| Compound | Space group | Case | Method | Remark | Gallium-69 contact hyperfine constant [MHz] | Dipolar hyperfine coupling T(⁶⁹Ga) (A∥ = A_iso + 2T) [MHz] |
|---|---|---|---|---|---|---|
| gallium mononitride | - | fluorine–aluminum defect pair (F_i–Al_Ga), charge 0, spin 1/2, about Cs symmetry, nucleus: Ga with 4 N at 1.96 to 1.97 Å, 2.56 Å from the atom with the most spin | PBEsol on HSE06 geometries | this charge is never the stable one; the isotropic part lacks core polarization | -31.2 | 1.72 |
| gallium monophosphide | - | vacancy–cadmium defect pair (VP–CdGa), charge +1, spin 1/2, about Cs symmetry, nucleus: Ga with 3 P at 2.32 Å, with the most spin, mean of 2 alike | r2SCAN on HSE06 geometries | this charge is never the stable one; the isotropic part lacks core polarization; in a test radical the isotropic part was over 25% off the all-electron value | 90.4 | 34.7 |
| monoclinic gallium sesquioxide | - | silver replacing gallium (AgGa), charge +1, spin 1/2, on the Ga site with 6 O at a mean 2.00 Å, about C1 symmetry, nucleus: Ga with 6 O at 1.91 to 2.13 Å, 1.95 Å from the atom with the most spin | DD-PBE0 on HSE06 geometries | the isotropic part lacks core polarization | -44.7 | 0.66 |
| gallium monoarsenide | - | platinum replacing gallium (PtGa), charge 0, spin 3/2, about Td symmetry, nucleus: Ga with 4 As at 2.45 Å, 6.94 Å from the atom with the most spin, mean of 12 alike | HSE06 | the ground state is unsure; the isotropic part lacks core polarization | -2.47 | 0.06 |
| indium gallium zinc oxide | P2/m | lithium–lithium defect pair (LiZn–LiZn), Ga and Zn ordered in rows, charge -1, spin 1/2, about Cs symmetry, nucleus: Ga with 5 O at 1.88 to 2.12 Å, 1.89 Å from the atom with the most spin | HSE06 | the isotropic part lacks core polarization | -103 | -1.05 |
| α-quartz silicon(IV) oxide | P3_221 | sodium–gallium defect pair (Na_i–Ga_Si), charge +1, spin 1/2, about C1 symmetry, nucleus: Ga with 4 O at 1.75 to 1.97 Å, part of the defect, 1.97 Å from the atom with the most spin | HSE06 | HSE06, which gave the structure, may spread the hole too far; the isotropic part lacks core polarization | -60.8 | -1.40 |
| monoclinic ZrO2 | P21/c | Ga on Zr's site next to Ti on Zr's site, charge 0, spin 1/2, about C1 symmetry, nucleus: Ga with 4 O at 1.90 to 1.99 Å, part of the defect, 2.61 Å from the atom with the most spin | PBEsol on HSE06 geometries | a lower, rearranged state exists; the isotropic part lacks core polarization | -26.9 | 0.47 |
| zinc-blende Si0.5Ge0.5 | - | vacancy–gallium defect pair (VSi–GaSi), an ordered alloy, charge 0, spin 1/2, about C1 symmetry, nucleus: Ga with 4 Ge at 2.42 to 2.56 Å, part of the defect, 4.38 Å from the atom with the most spin | DD-PBE0 on HSE06 geometries | rough, as it's sensitive to the k-mesh; the isotropic part lacks core polarization | -7.79 | 2.42 |